DFT results

a-InGaZnO4, O atom (bonded to 1 In and 3 Zn at 1.93 to 2.33 Å), quenched sample no. 5, free of defects by r²SCAN with semicore states (remark: such values missed their lab check; a learned potential made the glass) → ¹⁷O quadrupole coupling constant (C_Q) 2.93 MHz